aluminum nitride, Sb_N defect, charge +1, spin 1/2, about C3v symmetry, nucleus: Al with 4 N at 1.85 to 1.95 Å and 1 Al at 2.61 Å, 4.73 Å from the atom with the most spin, mean of 3 alike by PBEsol on HSE06 geometries (remark: the sign means little, as η is near 1) -> quadrupole coupling eQVzz/h of ²⁷Al -7.03 MHz
α-aluminium oxide in R-3c, Mo_Al defect, charge +1, spin 1, about C1 symmetry, nucleus: Al with 6 O at 1.83 to 1.99 Å, 3.54 Å from the atom with the most spin, mean of 2 alike by DD-PBE0 on HSE06 geometries -> quadrupole coupling eQVzz/h of ²⁷Al 2.84 MHz, net spin on the atom (in its Voronoi cell) 0.004 electrons